HSE06 run on ordered CdS0.2Te0.8 (space group I-4), +1.12% shear, axes [001] and [110] finished: calculated band gap = 1.5 eV
OFR2 run on chalcopyrite AgAlS2, pressurized to 0.5 GPa finished: calculated band gap = 2.1 eV [lab value: AgAlS2 (chalcopyrite, I-42d) at ambient pressure: band gap 3.13 eV]
DD-RSH-CAM+SOC run on ordered ZnTe0.5Se0.5 (space group Cm), biaxially strained by +2.4% in the (001) plane, cell otherwise fixed finished: calculated band gap = 2.2 eV [lab value: unstrained ZnTe0.5Se0.5 (alloy, F-43m): band gap 2.3 eV]
DSH run on Cd2MgTe3 (space group Cmc2_1), uniaxially strained by -0.75% along [001] finished: calculated band gap = 2.6 eV
HISS run on Cs3Rb2CuSb2 (space group R-3m), +3% shear strain between [0001] and [11-20] finished: calculated band gap = 1.8 eV
HSE06 run on ordered Sc2Hf0.5Ti0.5Ir3 (space group C2/m), -1% biaxial strain parallel to (100) finished: calculated band gap = 0.0 eV
PBEsol run on Al2InP3 (space group P3m1), -0.5% biaxial strain parallel to (0001) finished: calculated band gap = 1.1 eV
HSE06 run on HfMgN2 (space group Pnma) finished: calculated band gap = 2.6 eV